Simulation summary

3C-SiC, Si-site Ni (Ni_{Si}), 3C polytype, charge -1, spin 3/2, about Td symmetry, nucleus: Si with 4 C at 1.85 to 1.90 Å, 3.07 Å from the atom with the most spin, mean of 12 alike
functional: HSE06
net spin on the atom (in its Voronoi cell): 0.014 electrons
net d spin on the atom (in its PAW sphere): 0.007 electrons

ferroelectric orthorhombic HfO₂, Hf-site Al next to Hf-site Sc (Al_{Hf}–Sc_{Hf}), charge -1, spin 1/2, about C1 symmetry, nucleus: Sc with 7 O at 2.04 to 2.57 Å, part of the defect, 2.57 Å from the atom with the most spin
functional: DD-PBE0 on HSE06 geometries
remark: this charge is never the stable one; the electron may be partly the host's own
net spin on the atom (in its Voronoi cell): -0.002 electrons